* Fe3C-type Pt₃Si, (031) surface: DFT (r2SCAN) work function φ 5.31 eV
* Pd₅Au₄In (space group Cmmm, orthorhombic), (151) surface: DFT (r2SCAN) work function φ 5.04 eV
* Ti₃VO₆ (space group R3̄, rhombohedral), (101̄7) surface: DFT (r2SCAN) work function φ 3.32 eV
* Ba₂La₂GeS₃ (space group Pmma, orthorhombic), (001) surface: DFT (PBEsol) work function φ 1.96 eV
* hexagonal TaSi₂, (101̄0) surface: DFT (r2SCAN) work function φ 4.02 eV; vs observed: TaSi2 (P6222): work function 4.71 eV (298 K)
* Mg₂Ni₃Ga (space group R3̄m, rhombohedral), (011̄2) surface, nonmagnetic calculation: DFT (r2SCAN) work function φ 4.11 eV
* corundum-type Ti₂O₃, (112̄3) surface: DFT (r2SCAN) work function φ 2.94 eV; vs observed: Ti2O3 (R-3c): work function 3.9 eV (single crystal, (10-12) face, UHV cleaved)
* ScO (space group Fm-3m), (100) surface: DFT (r2SCAN) work function φ 2.16 eV
* TiTa₄N₅ (space group P6₃/mmc, hexagonal), (101̄2) surface: DFT (r2SCAN) work function φ 4.84 eV
* Mo3Ru (space group Pm-3n), (321) surface: DFT (r2SCAN) work function φ 4.26 eV
* AgSn₃Te₄ (space group Pm3̄m, cubic), (110) surface: DFT (r2SCAN) work function φ 4.57 eV
* Hf₂TaSi₂ (space group P4/mbm, tetragonal), (111) surface: DFT (PBEsol) work function φ 4.29 eV
* Ba₅Pt₂Ga₂O₅ (space group P4/nmm, tetragonal), (112) surface: DFT (r2SCAN) work function φ 1.91 eV
* MoN₂ (space group R3̄m, rhombohedral), (202̄5) surface: r2SCAN+rVV10 work function φ 6.21 eV
* Ta₂Os₅GeB₂ (space group P4/mbm, tetragonal), (110) surface: DFT (PBEsol) work function φ 4.65 eV
* Ru3Ge (space group P63/mmc), (10-10) surface: DFT (r2SCAN) work function φ 4.65 eV
* Hf₃GeSi₅ (space group Cmcm, orthorhombic), (001) surface: DFT (r2SCAN) work function φ 4.48 eV
* TiVMoN3 (space group P21/m), (10-2) surface: DFT (r2SCAN) work function φ 3.55 eV
* IrGe₂ (space group P2/m, monoclinic), (001) surface: DFT (r2SCAN) work function φ 4.21 eV
* Cu3AgBe4 (space group P4/mmm), (110) surface: DFT (r2SCAN) work function φ 5.02 eV
* Ni₃Al₂Si₃ (space group P4/nmm, tetragonal), (103) surface, nonmagnetic calculation: DFT (r2SCAN) work function φ 4.54 eV
* Zr₂Si₃ (space group Pmma, orthorhombic), (102) surface: DFT (r2SCAN) work function φ 4.35 eV
* Sc2GaAs (space group Cmcm), (101) surface: DFT (r2SCAN) work function φ 4.00 eV
* Ni₂TaSi (space group P6₃/mmc, hexagonal), (101̄1) surface, nonmagnetic calculation: DFT (PBEsol) work function φ 4.78 eV
* Na₆BiS₂ (space group P3̄m1, trigonal), (112̄0) surface: r2SCAN+rVV10 work function φ 2.56 eV
* NiNbO4 (space group C2/m), (60-1) surface: DFT (r2SCAN) work function φ 7.05 eV
* Sr₃La₂Pb₃ (space group P6₃/mcm, hexagonal), (112̄2) surface: DFT (r2SCAN) work function φ 3.15 eV
* KY₃Te₄ (space group R3̄m, rhombohedral), (011̄8) surface: r2SCAN+rVV10 work function φ 3.10 eV
* Ca2PtSi3 (space group P6/mmm), (10-12) surface: DFT (r2SCAN) work function φ 3.13 eV
* Th2SiC (space group R-3m), (01-15) surface: r2SCAN+rVV10 work function φ 2.78 eV
* TaMo₂Sb (space group P4/nmm, tetragonal), (001) surface: DFT (r2SCAN) work function φ 4.85 eV
* Rh2Pd6ZnIn7 (space group P4/mmm), (108) surface: r2SCAN+rVV10 work function φ 4.67 eV